Crystal & Symmetry & Case & Functional & Result \\
\hline
WC-type niobium nitride & - & neutral vacant Nb site (VNb), biaxially strained by -0.5% in the (0001) plane, cell of 36 atoms & GGA-PBE & average outward displacement of the defect's nearest neighbors 0.110 Å; largest atomic shift in the host crystal 0.158 Å \\
Ba2TiNbO6 & P4/mmm & neutral interstitial Ba (Ba(i)), supercell of 30 atoms & GGA-PBEsol & N(E) within ~0.4 eV of EF 0.227 states/eV per atom \\